P on Ru's site in amorphous Ru72B28, mean over sites | RPBE on r2SCAN geometries (remark: not checked against measurements; a learned potential made the glass; some hops differ from the host atom's; sites were chosen for an easy hop of the host's atom) | vacancy binding energy, E_b, with a neighbouring Ru vacancy (positive if attractive) 0.31 eV